K3TaSb2O9 in Cmmm, No. 65
functional: MACE-MPA-0 (machine-learned potential)
modulus of rigidity (Hill average): 104.8 GPa
polycrystalline Young's modulus (Hill): 254.5 GPa
highest Γ-point phonon frequency of the simulation cell: 791.5 cm^-1

ordered Mg0.25Cd0.25Hg0.25Zn0.25Te in I-4, No. 82
functional: PET-OMat-S (machine-learned potential)
modulus of rigidity (Hill average): 14.77 GPa
polycrystalline Young's modulus (Hill): 38.93 GPa
elastic tensor component C11: 47.13 GPa
elastic tensor component C12: 29.58 GPa
elastic tensor component C13: 29.87 GPa
elastic tensor component C33: 48.01 GPa

cubic BaTiO3 in Pm-3m
functional: LDA
modulus of rigidity (Hill average): 127.5 GPa
polycrystalline Young's modulus (Hill): 313.7 GPa
Poisson's ratio (Voigt–Reuss–Hill average): 0.230
longitudinal acoustic velocity (polycrystalline average): 7.599 km/s
transverse sound velocity vt of the polycrystalline aggregate: 4.499 km/s
ΘD (elastic): 642.9 K
experimental value: Young's modulus = 120 GPa (cubic, ceramic, above Tc); BaTiO3 (P4mm): Poisson's ratio = 0.31 (ceramic, density 5.5 g/cm3), longitudinal speed of sound = 5.64 km/s, transverse speed of sound = 3.16 km/s (ceramic, poled, 90° cut to poling axis); BaTiO3 (tetragonal, P4mm): shear modulus = 67 GPa (polycrystal, 293 K, isotropic average from single-crystal data)

Mg3I5Cl in P31m, No. 157
functional: rev-vdW-DF2
modulus of rigidity (Hill average): 9.85 GPa
polycrystalline Young's modulus (Hill): 24.87 GPa
highest Γ-point phonon frequency of the simulation cell: 272.6 cm^-1
excess enthalpy over a mechanical mixture of P-3m1 MgI2 and P-3m1 MgCl2: 20.49 meV atom⁻¹
Poisson's ratio (Voigt–Reuss–Hill average): 0.262

ordered LiBa0.5Sr0.5F3 in P4/mmm, No. 123
functional: SevenNet-0 (machine-learned potential)
modulus of rigidity (Hill average): 38.73 GPa
polycrystalline Young's modulus (Hill): 97.67 GPa
elastic tensor component C11: 122.9 GPa
elastic tensor component C12: 43.22 GPa
elastic tensor component C13: 39.18 GPa
elastic tensor component C33: 123.2 GPa

Al3BNP3 in Amm2, No. 38
functional: PBEsol
remark: doubtful
modulus of rigidity (Hill average): 68.79 GPa
polycrystalline Young's modulus (Hill): 173.1 GPa
Poisson's ratio (Voigt–Reuss–Hill average): 0.258
HV (empirical estimate): 10.39 GPa
longitudinal acoustic velocity (polycrystalline average): 8.882 km/s
transverse sound velocity vt of the polycrystalline aggregate: 5.070 km/s

MnFeTe2 in P-3m1, No. 164
functional: PET-OMat-S (machine-learned potential)
modulus of rigidity (Hill average): 40.51 GPa
polycrystalline Young's modulus (Hill): 97.29 GPa
elastic tensor component C11: 106.1 GPa
elastic tensor component C12: 17.67 GPa
elastic tensor component C13: 36.12 GPa
elastic tensor component C33: 95.87 GPa

TiSiO4 in P2/c, No. 13
functional: PBEsol
modulus of rigidity (Hill average): 96.62 GPa
polycrystalline Young's modulus (Hill): 250.6 GPa
Poisson's ratio (Voigt–Reuss–Hill average): 0.297

PtNiAlAs in Pmn2_1, No. 31
functional: PET-OMat-S (machine-learned potential)
modulus of rigidity (Hill average): 32.70 GPa
polycrystalline Young's modulus (Hill): 90.56 GPa

Ni3Pt5GeSi7 in Pm, No. 6
functional: PET-OMat-S (machine-learned potential)
modulus of rigidity (Hill average): 64.97 GPa
polycrystalline Young's modulus (Hill): 172.4 GPa
highest Γ-point phonon frequency of the simulation cell: 422.7 cm^-1
excess enthalpy over a mechanical mixture of Pm Ni8GeSi7 and Pm Pt8GeSi7: 2.306 meV atom⁻¹

β-Sn3N4 in P63/m
functional: PBE
modulus of rigidity (Hill average): 34.44 GPa
polycrystalline Young's modulus (Hill): 93.33 GPa
elastic tensor component C11: 142.4 GPa
elastic tensor component C12: 96.88 GPa
elastic tensor component C13: 63.68 GPa
elastic tensor component C33: 240.1 GPa
experimental value: Sn3N4 (γ, spinel, Fd-3m): shear modulus = 64 GPa (nanoindentation)

Ti2NbN3 in Immm
functional: MACE-MPA-0 (machine-learned potential)
modulus of rigidity (Hill average): 128.8 GPa
polycrystalline Young's modulus (Hill): 332.9 GPa

Zr2PdZn in P4/mmm, No. 123
functional: PET-OMat-S (machine-learned potential)
modulus of rigidity (Hill average): 25.99 GPa
polycrystalline Young's modulus (Hill): 72.50 GPa
elastic tensor component C11: 133.8 GPa
elastic tensor component C12: 100.6 GPa
elastic tensor component C13: 109.0 GPa
elastic tensor component C33: 126.1 GPa

TiRuGe in P4/nmm, No. 129
functional: PET-MAD-S 1.6 (machine-learned potential)
modulus of rigidity (Hill average): 75.55 GPa
polycrystalline Young's modulus (Hill): 194.2 GPa
elastic tensor component C11: 229.8 GPa
elastic tensor component C12: 98.45 GPa
elastic tensor component C13: 103.8 GPa
elastic tensor component C33: 292.8 GPa

ordered In0.5Ga0.5Se in Pmn2_1, No. 31
functional: PET-OMAD-S (machine-learned potential)
modulus of rigidity (Hill average): 19.58 GPa
polycrystalline Young's modulus (Hill): 48.28 GPa
Poisson's ratio (Voigt–Reuss–Hill average): 0.233

CdZnPbO4 in Pmma, No. 51
functional: PBE
remark: doubtful
modulus of rigidity (Hill average): 39.32 GPa
polycrystalline Young's modulus (Hill): 105.9 GPa
Poisson's ratio (Voigt–Reuss–Hill average): 0.347
longitudinal acoustic velocity (polycrystalline average): 4.716 km/s
transverse sound velocity vt of the polycrystalline aggregate: 2.284 km/s
ΘD (elastic): 316.1 K